Calculated properties

crystal  space group  case  method  atomic volume [Å³/atom]
rhombohedral AlGa3As3Sb  R3m  -2.4% (0001) biaxial strain  DFT-PBEsol  23.3
trigonal RuNaRbF6  P312  -  SevenNet-0 (machine-learned potential)  18.8